Relaxed structures from a DFT study of an O vacancy near the interface of SiO2 on the polar faces of 4H-SiC

They can include metastable forms and reference structures, such as a clean host or a free molecule. Learned potentials proposed many of the starting structures, and made any amorphous part.

A reaction's end (C91H10O63Si120), relaxed in r2SCAN:
284
Lattice="11.0972 0 0 -0.4268 11.089 0 -0.8096 0.6209 25.9901" pbc="T T T"
C 4.038 4.648 0.484
C 4.92 1.648 0.636
C 3.162 7.645 0.623
C 10.838 0.126 0.749
C 7.95 1.057 0.723
C 0.959 5.314 0.717
C 6.143 6.872 0.692
C 8.264 9.04 0.698
C 1.871 2.394 0.752
C 10.004 3.063 0.77
C 7.019 3.903 0.759
C 9.174 6.082 0.791
C 0.174 8.303 0.793
C 5.293 9.829 0.778
C 2.305 10.578 0.752
Si 3.611 2.909 1.223
Si 2.739 5.868 1.16
Si 6.585 2.188 1.335
Si 5.72 5.136 1.278
Si 7.844 7.33 1.341
Si 4.866 8.1 1.332
Si 1.884 8.835 1.337
Si 7.022 10.336 1.265
Si 1.445 0.675 1.373
Si 0.593 3.592 1.374
Si 8.727 4.33 1.369
Si -0.236 6.598 1.422
Si 9.974 9.513 1.367
Si 4.022 11.057 1.354
Si 9.622 1.378 1.482
C 2.742 5.852 3.116
C 6.586 2.159 3.224
C 3.611 2.906 3.153
C 8.727 4.365 3.246
C 5.717 5.117 3.181
C 7.867 7.325 3.223
C 4.871 8.08 3.212
C 1.897 8.815 3.225
C 9.992 9.529 3.25
C 7.026 10.32 3.185
C 4.027 11.045 3.234
C 1.458 0.676 3.253
C 9.593 1.396 3.318
C 0.609 3.617 3.253
C -0.23 6.58 3.277
Si 3.176 1.185 3.85
Si 5.301 3.393 3.833
Si 2.332 4.133 3.813
Si 7.429 5.599 3.843
Si 4.44 6.347 3.816
Si 1.489 7.079 3.843
Si 6.585 8.578 3.831
Si 6.163 0.437 3.854
Si 0.201 1.903 3.913
Si 8.291 2.64 3.879
Si 10.436 4.851 3.882
Si 9.574 7.811 3.88
Si 3.599 9.315 3.86
Si 0.611 10.034 3.875
Si 8.719 10.759 3.891
C 6.165 0.42 5.748
C 5.308 3.383 5.736
C 2.338 4.128 5.727
C 7.437 5.598 5.737
C 4.449 6.345 5.722
C 1.488 7.076 5.74
C 6.586 8.568 5.731
C 3.179 1.175 5.754
C 0.195 1.9 5.788
C 8.292 2.634 5.762
C 10.437 4.852 5.762
C 9.58 7.81 5.763
C 3.603 9.306 5.755
C 0.616 10.032 5.769
C 8.72 10.758 5.773
Si 1.476 0.671 6.401
Si 9.574 1.398 6.384
Si 6.582 2.14 6.374
Si 3.608 2.895 6.382
Si 0.634 3.631 6.377
Si 8.723 4.363 6.369
Si 5.726 5.112 6.357
Si 2.758 5.846 6.377
Si -0.221 6.58 6.368
Si 7.861 7.329 6.36
Si 4.881 8.069 6.368
Si 1.903 8.8 6.386
Si 10.006 9.534 6.396
Si 7.011 10.28 6.393
Si 4.033 11.028 6.388
C 8.73 4.356 8.247
C 5.726 5.11 8.241
C -0.214 6.581 8.245
C 7.861 7.331 8.237
C 1.477 0.669 8.291
C 9.575 1.39 8.258
C 6.581 2.126 8.258
C 3.612 2.885 8.282
C 0.642 3.627 8.257
C 2.758 5.841 8.277
C 4.886 8.063 8.264
C 1.905 8.796 8.278
C 10.009 9.534 8.282
C 7.013 10.279 8.286
C 4.034 11.02 8.285
Si 6.992 3.856 8.841
Si 9.161 6.111 8.829
Si 7.873 0.915 8.92
Si 4.882 1.651 8.939
Si 1.909 2.4 8.925
Si 10.038 3.104 8.855
Si 4.033 4.607 8.917
Si 1.053 5.345 8.911
Si 6.163 6.829 8.89
Si 3.188 7.565 8.917
Si 0.197 8.3 8.904
Si 8.296 9.044 8.907
Si 5.309 9.782 8.925
Si 2.33 10.522 8.917
Si -0.666 11.265 8.912
C 10.052 3.086 10.718
C 6.986 3.842 10.693
C 9.163 6.111 10.679
C 7.879 0.915 10.835
C 1.909 2.403 10.832
C 4.04 4.604 10.825
C 1.055 5.336 10.822
C 6.167 6.823 10.789
C 3.195 7.563 10.824
C 0.195 8.29 10.796
C 8.297 9.039 10.804
C 5.313 9.778 10.832
C 2.329 10.519 10.806
C -0.667 11.268 10.806
C 4.882 1.645 10.869
Si 8.734 4.346 11.113
Si 1.474 0.669 11.417
Si 5.773 5.085 11.397
Si -0.254 6.553 11.402
Si 7.883 7.291 11.396
Si 1.899 8.794 11.427
Si 10.015 9.536 11.41
Si 9.588 1.415 11.469
Si 6.607 2.156 11.461
Si 3.603 2.895 11.502
Si 0.606 3.615 11.463
Si 2.768 5.839 11.461
Si 4.904 8.053 11.472
Si 7.024 10.271 11.457
Si 4.024 10.992 11.484
C 8.742 4.324 12.838
C 1.48 0.667 13.274
C 5.819 5.068 13.279
C -0.279 6.52 13.3
C 7.905 7.258 13.29
C 1.884 8.787 13.303
C 10.021 9.545 13.282
C 6.622 2.163 13.398
C 0.569 3.615 13.419
C 2.791 5.851 13.369
C 4.924 8.044 13.417
C 7.026 10.265 13.352
C 4.024 10.972 13.405
C 9.586 1.433 13.459
C 3.587 2.911 13.461
Si 7.641 5.426 13.811
Si 8.358 2.867 13.901
Si 10.199 4.782 13.863
Si 4.564 6.288 13.94
Si 1.425 7.062 13.904
Si 9.603 7.798 13.854
Si 0.624 10.035 13.899
Si 6.171 0.414 13.983
Si 3.168 1.139 13.966
Si 0.23 1.863 14.008
Si 5.349 3.4 13.973
Si 2.256 4.184 14.045
Si 6.668 8.508 13.984
Si 3.563 9.209 14.042
Si 8.733 10.751 13.972
C 8.722 4.399 15.164
H 1.256 7.137 15.35
O 9.553 7.901 15.485
O 0.685 10.205 15.546
O 6.049 0.406 15.6
O 2.968 1.026 15.599
O 5.499 3.604 15.607
O 4.826 6.154 15.569
O 6.996 8.516 15.617
O 8.74 10.456 15.604
O 0.44 1.65 15.67
O 2.021 4.467 15.662
O 3.345 8.951 15.664
Si 1.547 0.539 16.233
H 8.705 4.442 16.25
Si 8.497 8.936 16.171
Si 5.21 4.899 16.539
H 10.374 1.639 17.076
Si 2.42 5.14 17.089
O 2.46 6.754 17.076
Si 3.094 8.248 17.121
Si 6.206 0.708 17.167
O 7.39 1.798 17.33
O 3.897 4.586 17.429
O 6.33 5.223 17.659
O 8.778 8.791 17.73
O 4.833 1.345 17.779
O 4.549 8.173 17.808
O 1.248 11.498 17.833
O 9.954 1.373 17.906
O 6.129 10.367 17.871
O 2.083 9.089 18.069
O 1.497 4.606 18.302
Si 8.602 2.102 18.363
O 8.85 3.714 18.497
Si 5.613 9.034 18.655
Si 1.481 10.313 18.945
O 9.028 6.413 18.991
Si 4.485 2.16 19.144
Si 8.406 7.923 19.05
O 6.786 8 19.073
O 2.923 2.581 19.281
Si 5.967 4.929 19.251
O 5.433 3.419 19.353
Si 1.825 3.712 19.626
Si 8.843 4.91 19.637
O 0.058 10.052 19.65
O 8.128 1.417 19.756
H 4.997 5.884 19.784
O 4.89 9.557 19.991
O 0.408 3.092 20.111
O 7.301 4.926 20.166
O 2.508 10.614 20.182
O 4.904 1.16 20.336
O 9.015 8.706 20.309
Si 4.057 10.736 20.687
Si 10.089 9.777 20.834
O 2.372 4.654 20.86
Si -0.727 3.766 21.101
Si 8.637 1.217 21.271
O 9.292 11.094 21.346
O 9.405 2.594 21.677
O 1.088 6.812 21.716
H 6.809 6.114 21.952
O 7.49 6.788 21.997
Si 1.566 5.306 22.112
O -0.225 9.11 22.092
O 7.327 0.944 22.208
O 4.522 10.637 22.239
O 0.189 4.429 22.306
H 7.239 7.371 22.721
Si 0.216 7.716 22.748
Si 5.606 11.529 23.066
O 10.015 6.851 23.207
O 2.431 5.449 23.486
O 5.188 1.573 23.818
O 1.16 7.956 24.046
O 8.825 4.493 24.094
O 4.119 3.726 24.215
O 9.748 2.05 24.291
O 5.007 6.034 24.266
O 3.932 8.247 24.266
O 6.652 8.268 24.282
O 2.385 10.165 24.334
O 8.698 10.388 24.326
O 6.152 10.678 24.317
O -0.013 11.259 24.326
O 2.591 1.63 24.366
Si 9.594 5.911 24.445
Si 3.618 5.187 24.574
Si 4.059 2.228 24.741
Si 5.283 7.536 24.825
Si 2.439 8.613 24.772
Si 7.306 9.698 24.843
Si 1.482 11.357 24.901
Si 9.618 11.647 24.872
Si 8.79 3.145 25.028
O 7.435 2.16 25.313
O -0.101 5.674 25.278
O 8.551 6.801 25.332
H 0.979 3.025 25.647
H 6.234 4.506 25.654
H -0.653 8.878 25.688
H 4.452 10.461 25.676

A reaction's end (C91H10O63Si120), relaxed in r2SCAN:
284
Lattice="11.0972 0 0 -0.4268 11.089 0 -0.8096 0.6209 25.9901" pbc="T T T"
C 4.04 4.636 0.495
C 4.92 1.638 0.643
C 3.163 7.637 0.631
C 10.837 0.119 0.746
C 7.949 1.048 0.723
C 0.96 5.308 0.714
C 6.142 6.864 0.685
C 8.265 9.029 0.691
C 1.873 2.387 0.753
C 10.004 3.056 0.767
C 7.02 3.895 0.761
C 9.174 6.075 0.797
C 0.174 8.296 0.797
C 5.294 9.821 0.777
C 2.305 10.569 0.753
Si 3.613 2.9 1.229
Si 2.742 5.86 1.162
Si 6.585 2.18 1.338
Si 5.723 5.131 1.279
Si 7.841 7.323 1.338
Si 4.869 8.09 1.329
Si 1.884 8.827 1.341
Si 7.024 10.326 1.259
Si 1.445 0.667 1.371
Si 0.594 3.585 1.371
Si 8.728 4.323 1.37
Si -0.236 6.592 1.424
Si 9.972 9.505 1.365
Si 4.023 11.047 1.356
Si 9.622 1.371 1.48
C 2.743 5.846 3.118
C 6.588 2.154 3.226
C 3.612 2.9 3.157
C 8.729 4.36 3.247
C 5.72 5.113 3.183
C 7.868 7.321 3.223
C 4.873 8.075 3.212
C 1.898 8.81 3.228
C 9.992 9.525 3.249
C 7.028 10.315 3.182
C 4.028 11.038 3.236
C 1.459 0.671 3.253
C 9.595 1.391 3.317
C 0.611 3.613 3.252
C -0.228 6.575 3.279
Si 5.303 3.389 3.835
Si 2.333 4.128 3.814
Si 7.431 5.596 3.844
Si 4.443 6.343 3.817
Si 1.49 7.075 3.845
Si 6.587 8.573 3.83
Si 6.165 0.431 3.853
Si 3.177 1.18 3.85
Si 0.202 1.899 3.912
Si 8.292 2.636 3.879
Si 10.438 4.847 3.882
Si 9.575 7.807 3.879
Si 3.601 9.309 3.861
Si 0.611 10.029 3.874
Si 8.72 10.755 3.889
C 6.168 0.418 5.748
C 5.31 3.381 5.738
C 2.34 4.126 5.728
C 7.439 5.596 5.738
C 4.452 6.343 5.723
C 1.49 7.074 5.742
C 6.589 8.566 5.731
C 3.181 1.173 5.755
C 0.197 1.898 5.788
C 8.295 2.633 5.763
C 10.439 4.85 5.763
C 9.582 7.808 5.763
C 3.605 9.304 5.756
C 0.618 10.03 5.77
C 8.722 10.756 5.773
Si 1.478 0.669 6.4
Si 9.576 1.396 6.383
Si 6.584 2.138 6.374
Si 3.61 2.893 6.382
Si 0.637 3.629 6.377
Si 8.725 4.361 6.369
Si 5.728 5.111 6.357
Si 2.761 5.844 6.378
Si -0.219 6.579 6.368
Si 7.863 7.327 6.36
Si 4.883 8.067 6.368
Si 1.905 8.798 6.386
Si 10.008 9.532 6.396
Si 7.014 10.278 6.393
Si 4.035 11.026 6.387
C 8.732 4.357 8.248
C 5.729 5.111 8.243
C -0.211 6.582 8.246
C 7.864 7.332 8.238
C 1.48 0.67 8.291
C 9.578 1.391 8.258
C 6.584 2.127 8.26
C 3.615 2.886 8.283
C 0.645 3.628 8.258
C 2.762 5.842 8.278
C 4.889 8.064 8.265
C 1.908 8.797 8.278
C 10.012 9.535 8.282
C 7.016 10.28 8.287
C 4.037 11.02 8.286
Si 6.995 3.857 8.842
Si 9.164 6.113 8.83
Si 7.876 0.917 8.92
Si 4.886 1.652 8.939
Si 1.912 2.401 8.925
Si 10.041 3.105 8.854
Si 4.037 4.608 8.918
Si 1.056 5.346 8.911
Si 6.167 6.83 8.891
Si 3.191 7.566 8.917
Si 0.199 8.301 8.903
Si 8.298 9.046 8.908
Si 5.312 9.783 8.925
Si 2.333 10.523 8.916
Si -0.663 11.266 8.911
C 10.056 3.091 10.718
C 6.99 3.845 10.695
C 9.167 6.115 10.68
C 7.883 0.919 10.835
C 1.914 2.407 10.833
C 4.045 4.608 10.827
C 1.059 5.341 10.823
C 6.171 6.827 10.791
C 3.199 7.567 10.825
C 0.198 8.294 10.796
C 8.3 9.043 10.806
C 5.316 9.781 10.832
C 2.332 10.522 10.806
C -0.664 11.272 10.806
C 4.887 1.648 10.87
Si 8.738 4.351 11.114
Si 1.477 0.673 11.416
Si 5.777 5.09 11.4
Si -0.251 6.558 11.402
Si 7.888 7.296 11.398
Si 1.902 8.798 11.425
Si 10.018 9.541 11.409
Si 9.591 1.42 11.467
Si 6.611 2.161 11.463
Si 3.609 2.898 11.503
Si 0.61 3.619 11.461
Si 2.774 5.843 11.46
Si 4.908 8.057 11.473
Si 7.026 10.276 11.457
Si 4.027 10.996 11.483
C 8.747 4.331 12.839
C 1.484 0.674 13.274
C 5.826 5.075 13.284
C -0.274 6.527 13.303
C 7.91 7.265 13.294
C 1.887 8.793 13.302
C 10.025 9.552 13.281
C 6.627 2.17 13.401
C 0.576 3.622 13.417
C 2.798 5.857 13.368
C 4.929 8.049 13.42
C 7.028 10.273 13.352
C 4.026 10.977 13.403
C 9.591 1.442 13.454
C 3.596 2.916 13.465
Si 7.647 5.433 13.814
Si 8.364 2.873 13.902
Si 10.205 4.787 13.863
Si 4.571 6.293 13.948
Si 1.431 7.067 13.902
Si 9.608 7.806 13.857
Si 0.627 10.042 13.899
Si 6.171 0.422 13.983
Si 3.172 1.144 13.967
Si 0.235 1.871 14.004
Si 5.358 3.409 13.983
Si 2.264 4.189 14.037
Si 6.672 8.518 13.984
Si 3.567 9.215 14.037
Si 8.737 10.762 13.966
C 8.73 4.405 15.166
H 1.266 7.142 15.348
O 9.559 7.917 15.49
O 0.684 10.213 15.547
O 6.027 0.421 15.599
O 2.97 1.03 15.6
O 5.523 3.622 15.617
O 4.831 6.161 15.581
O 7 8.532 15.618
O 8.745 10.477 15.599
O 0.442 1.662 15.666
O 2.037 4.476 15.653
O 3.342 8.951 15.659
Si 1.545 0.55 16.231
Si 8.5 8.96 16.165
H 8.712 4.447 16.253
Si 5.231 4.912 16.559
H 10.376 1.697 17.083
Si 2.437 5.133 17.083
O 2.445 6.759 17.101
Si 3.094 8.259 17.116
Si 6.19 0.735 17.164
O 7.399 1.796 17.313
O 3.91 4.588 17.434
O 6.324 5.242 17.702
O 8.781 8.838 17.727
O 1.669 0.425 17.832
O 4.84 1.413 17.781
O 4.545 8.174 17.803
O 9.964 1.43 17.917
O 6.089 10.392 17.873
O 2.085 9.111 18.064
O 1.508 4.576 18.274
Si 8.585 2.107 18.371
H 0.543 7.14 18.389
O 8.767 3.721 18.535
Si 5.593 9.054 18.654
O 8.92 6.406 18.895
Si 1.46 10.332 18.948
Si 8.398 7.937 19.018
O 6.777 8.04 19.073
Si 4.5 2.198 19.168
O 2.935 2.604 19.315
Si 5.959 4.976 19.307
O 0.34 7.088 19.327
O 5.453 3.451 19.415
Si 1.818 3.726 19.629
Si 8.804 4.944 19.638
O 0.031 10.09 19.648
O 8.115 1.386 19.746
H 4.954 5.917 19.794
H 1.187 7.186 19.77
O 4.852 9.553 19.986
O 0.395 3.115 20.101
O 7.286 5.044 20.245
O 2.487 10.626 20.188
O 4.907 1.16 20.33
O 8.987 8.672 20.321
Si 4.039 10.745 20.688
Si 10.07 9.754 20.825
O 2.35 4.682 20.861
Si -0.746 3.781 21.086
Si 8.629 1.204 21.264
O 9.27 11.069 21.345
O 9.396 2.59 21.647
O 1.137 6.822 21.814
Si 1.56 5.288 22.147
O -0.236 9.09 22.082
O 7.319 0.943 22.205
O 4.511 10.638 22.235
O 0.166 4.434 22.304
Si 0.19 7.715 22.782
Si 5.605 11.517 23.067
O 9.968 6.834 23.187
O 2.415 5.396 23.525
O 5.188 1.551 23.832
O 8.817 4.487 24.093
O 1.099 7.973 24.102
O 4.138 3.708 24.23
O 9.738 2.038 24.282
O 5.003 6.014 24.274
O 3.91 8.215 24.261
O 6.652 8.246 24.269
O 2.385 10.152 24.334
O 8.701 10.371 24.325
O 6.156 10.659 24.307
O -0.014 11.253 24.324
O 2.593 1.62 24.37
Si 9.588 5.902 24.454
Si 3.626 5.165 24.592
Si 4.062 2.212 24.75
Si 5.286 7.523 24.805
Si 2.428 8.6 24.781
Si 7.306 9.667 24.827
Si 1.482 11.346 24.901
Si 9.614 11.635 24.867
Si 8.785 3.135 25.025
O 7.431 2.154 25.313
O -0.102 5.673 25.272
O 8.555 6.797 25.34
H 0.985 3.018 25.648
H 6.235 4.499 25.656
H -0.65 8.872 25.693
H 4.451 10.452 25.674

A reaction's end (C91H10O63Si120), relaxed in r2SCAN:
284
Lattice="11.0972 0 0 -0.4268 11.089 0 -0.8096 0.6209 25.9901" pbc="T T T"
C 4.051 4.628 0.499
C 4.931 1.625 0.635
C 3.154 7.618 0.614
C 7.947 1.034 0.746
C 1.875 2.379 0.75
C 0.953 5.296 0.721
C 6.146 6.86 0.691
C 8.268 9.024 0.696
C 2.309 10.559 0.746
C 10.839 0.111 0.761
C 9.992 3.054 0.8
C 7.022 3.887 0.778
C 9.166 6.068 0.825
C 0.171 8.287 0.794
C 5.291 9.809 0.776
Si 3.619 2.89 1.221
Si 2.74 5.846 1.159
Si 5.726 5.127 1.288
Si 4.863 8.079 1.323
Si 1.885 8.816 1.332
Si 7.021 10.316 1.267
Si 1.45 0.659 1.371
Si 6.585 2.171 1.35
Si 0.593 3.574 1.38
Si 8.721 4.319 1.401
Si -0.238 6.584 1.433
Si 7.839 7.322 1.352
Si 9.973 9.498 1.371
Si 4.025 11.038 1.354
Si 9.621 1.36 1.5
C 2.74 5.84 3.116
C 6.585 2.151 3.235
C 3.613 2.895 3.153
C 5.719 5.111 3.19
C 7.864 7.32 3.233
C 4.867 8.069 3.208
C 1.897 8.804 3.222
C 7.025 10.309 3.188
C 4.027 11.034 3.234
C 1.461 0.667 3.253
C 9.593 1.386 3.332
C 0.611 3.607 3.258
C 8.725 4.357 3.268
C -0.23 6.571 3.285
C 9.991 9.52 3.253
Si 3.178 1.177 3.85
Si 5.301 3.386 3.838
Si 2.334 4.123 3.814
Si 4.439 6.339 3.817
Si 1.489 7.071 3.845
Si 6.58 8.57 3.833
Si 6.162 0.427 3.857
Si 0.204 1.894 3.917
Si 8.289 2.631 3.891
Si 10.438 4.843 3.889
Si 7.427 5.595 3.854
Si 9.573 7.804 3.885
Si 3.598 9.305 3.858
Si 0.611 10.025 3.873
Si 8.718 10.748 3.896
C 6.164 0.418 5.75
C 5.307 3.382 5.74
C 2.339 4.126 5.728
C 7.435 5.597 5.745
C 4.448 6.344 5.723
C 1.489 7.074 5.742
C 6.583 8.566 5.733
C 3.18 1.173 5.754
C 0.197 1.898 5.791
C 8.292 2.632 5.769
C 10.438 4.85 5.767
C 9.579 7.808 5.767
C 3.602 9.304 5.754
C 0.617 10.03 5.769
C 8.719 10.755 5.776
Si 1.478 0.669 6.4
Si 9.575 1.396 6.384
Si 6.58 2.139 6.375
Si 3.608 2.894 6.383
Si 0.637 3.63 6.378
Si 8.723 4.363 6.371
Si 5.723 5.113 6.359
Si 2.758 5.845 6.379
Si -0.22 6.58 6.37
Si 7.859 7.329 6.362
Si 4.878 8.068 6.369
Si 1.903 8.799 6.386
Si 10.006 9.532 6.397
Si 7.01 10.278 6.393
Si 4.032 11.027 6.387
C 8.729 4.364 8.248
C 5.724 5.116 8.243
C -0.213 6.586 8.246
C 7.86 7.337 8.237
C 1.479 0.674 8.29
C 9.576 1.396 8.255
C 6.579 2.132 8.258
C 3.612 2.89 8.284
C 0.644 3.633 8.257
C 2.757 5.846 8.279
C 4.884 8.067 8.265
C 1.906 8.801 8.278
C 10.01 9.539 8.281
C 7.012 10.284 8.285
C 4.033 11.024 8.284
Si 10.039 3.113 8.849
Si 6.991 3.864 8.838
Si 9.162 6.121 8.829
Si 7.873 0.923 8.913
Si 4.881 1.655 8.939
Si 1.908 2.406 8.925
Si 4.032 4.613 8.919
Si 1.052 5.352 8.914
Si 6.163 6.836 8.891
Si 3.187 7.57 8.918
Si 0.198 8.305 8.903
Si 8.295 9.051 8.903
Si 5.306 9.788 8.922
Si 2.331 10.527 8.918
Si -0.664 11.271 8.906
C 10.053 3.106 10.709
C 6.986 3.856 10.689
C 9.164 6.13 10.678
C 7.88 0.931 10.82
C 1.908 2.415 10.831
C 4.038 4.615 10.827
C 1.052 5.351 10.827
C 6.167 6.836 10.789
C 3.194 7.572 10.826
C 0.196 8.302 10.794
C 8.297 9.053 10.798
C 5.309 9.788 10.827
C 2.33 10.529 10.809
C -0.665 11.282 10.797
C 4.881 1.654 10.868
Si 8.734 4.364 11.104
Si 1.475 0.681 11.414
Si 9.591 1.438 11.446
Si 6.608 2.17 11.45
Si 5.772 5.098 11.396
Si -0.257 6.57 11.408
Si 7.883 7.308 11.396
Si 1.899 8.804 11.428
Si 10.017 9.551 11.396
Si 7.02 10.289 11.438
Si 3.602 2.905 11.502
Si 0.606 3.629 11.463
Si 2.767 5.849 11.465
Si 4.902 8.064 11.471
Si 4.026 11.002 11.489
C 8.743 4.353 12.827
C 1.482 0.683 13.272
C 5.819 5.085 13.277
C -0.284 6.546 13.315
C 7.903 7.282 13.296
C 1.883 8.801 13.305
C 10.021 9.572 13.263
C 7.023 10.293 13.322
C 9.592 1.471 13.416
C 6.625 2.184 13.379
C 0.57 3.634 13.421
C 2.789 5.864 13.374
C 4.923 8.057 13.416
C 4.029 10.984 13.419
C 3.587 2.923 13.461
Si 7.638 5.446 13.807
Si 8.358 2.889 13.878
Si 10.197 4.801 13.862
Si 4.562 6.299 13.944
Si 1.425 7.078 13.914
Si 9.597 7.833 13.86
Si 0.623 10.052 13.893
Si 8.734 10.804 13.904
Si 6.18 0.442 13.979
Si 3.17 1.152 13.969
Si 0.231 1.88 14.001
Si 5.351 3.413 13.961
Si 6.664 8.543 13.963
Si 3.562 9.215 14.048
Si 2.256 4.197 14.053
C 8.715 4.409 15.149
H 1.269 7.148 15.363
O 9.536 8.008 15.489
O 0.683 10.212 15.541
O 8.738 10.591 15.538
O 6.108 0.481 15.6
O 2.97 1.033 15.602
O 5.505 3.602 15.594
O 4.807 6.144 15.576
O 6.987 8.618 15.595
O 0.436 1.654 15.662
O 2.024 4.466 15.674
O 3.342 8.918 15.666
Si 8.484 9.089 16.107
Si 1.547 0.545 16.229
H 8.691 4.436 16.232
Si 5.196 4.882 16.538
H 10.401 1.56 17.092
Si 2.417 5.099 17.124
O 2.455 6.721 17.126
Si 3.109 8.213 17.127
Si 6.237 0.778 17.173
O 7.483 1.772 17.418
O 3.902 4.554 17.446
O 6.319 5.194 17.645
O 4.911 1.526 17.746
O 8.717 9.102 17.681
O 4.58 8.143 17.789
O 1.251 11.491 17.828
O 6.033 10.424 17.889
O 10.037 1.33 17.959
O 8.736 6.473 18.12
O 2.133 9.089 18.081
O 1.51 4.514 18.325
Si 8.715 2.111 18.412
O 8.977 3.721 18.365
Si 8.387 7.93 18.734
Si 5.579 9.067 18.651
Si 1.496 10.31 18.938
Si 8.898 5.159 19.088
O 6.824 8.128 19.084
Si 4.593 2.234 19.176
O 3.027 2.592 19.316
Si 6.067 4.992 19.271
O 5.551 3.481 19.502
O 0.073 9.973 19.617
Si 1.855 3.647 19.665
H 5.112 5.95 19.824
O 8.314 1.599 19.894
O 10.282 5.403 19.894
O 7.526 5.164 19.975
O 9.347 8.12 20.024
O 4.82 9.512 19.991
H -0.6 6.323 20.073
O 0.519 2.893 20.191
O 2.498 10.67 20.181
O 5.007 1.127 20.275
Si 10.075 9.426 20.666
Si 4.056 10.747 20.673
O 2.398 4.586 20.896
O 8.872 10.45 20.996
Si 8.746 0.863 21.265
H 9.381 3.844 21.295
Si -0.471 3.119 21.48
O 0.954 6.54 21.792
O 10.054 1.633 21.865
O -0.255 8.911 21.999
O 7.399 0.823 22.201
Si 1.599 5.1 22.21
O 4.518 10.648 22.224
O 0.456 3.971 22.557
Si 0.164 7.56 22.765
Si 5.637 11.496 23.055
O 9.905 6.771 23.21
O 2.49 5.441 23.525
O 5.241 1.575 23.787
O 1.132 7.885 24.023
O 8.762 4.464 24.122
O 4.145 3.695 24.231
O 5.054 5.997 24.297
O 3.921 8.189 24.261
O 6.664 8.251 24.269
O 2.343 10.1 24.314
O 8.691 10.404 24.321
O 6.138 10.652 24.328
O -0.014 11.272 24.328
O 2.644 1.57 24.351
O 9.75 2.076 24.36
Si 9.536 5.868 24.488
Si 3.668 5.159 24.605
Si 4.1 2.191 24.732
Si 5.306 7.516 24.811
Si 2.42 8.55 24.752
Si 7.308 9.674 24.834
Si 1.49 11.324 24.892
Si 9.618 11.653 24.884
Si 8.756 3.136 25.076
O 7.416 2.141 25.338
O -0.135 5.66 25.282
O 8.513 6.773 25.366
H 0.98 3.013 25.644
H 6.246 4.497 25.673
H -0.661 8.861 25.689
H 4.451 10.441 25.674
